First-principles data

According to r2SCAN shifted to the HSE06 gap, triclinic K4Na2Pd(HIO6)2·8H2O (#2) has an index of refraction at 36° to the b-axis for a wavelength of 589 nm of 1.61, a principal refractive index at 589 nm (24° from a) of 1.63 and a n at 589 nm along the indicatrix axis 32° from the crystallographic c axis of 1.72.

According to r2SCAN shifted to the HSE06 gap, tetragonal CaAg2TiS4 (#121) has a refractive index at 589 nm (E ⊥ c) of 2.71 and a c-axis refractive index at 589 nm of 2.82.

According to r2SCAN+rVV10 shifted to the HSE06 gap, Ba2SmInTe5 (Cmc21) has a long-wavelength refractive index of 2.77, a high-frequency relative permittivity of 7.69, an index of refraction at 589 nm of 3.14, an optical anisotropy Δn in the long-wavelength limit of 0.133, a Δn at 589 nm of 0.284 and an E_onset (direct absorption, α = 1/μm) of 1.50 eV.

According to r2SCAN+U, rhombohedral Na2Co3Cl8 (#166) has an energy above the hull (EAH) of 12 meV atom⁻¹ and a crystal density of 2.87 g/cm^3.